Calculated properties

NaLi2TaSSe3 (Cm) by SCAN (remark: doubtful: it includes the strain energy of another functional's geometry) => formation energy referenced to the R3m phases of Li3TaSSe3 and Na3TaSSe3 -3.002 meV atom⁻¹